Simulation summary

compound	symmetry	theory	volume [A^3/atom]
Nb$_3$GeO$_6$	P6$_3$22	DFT-PBEsol	13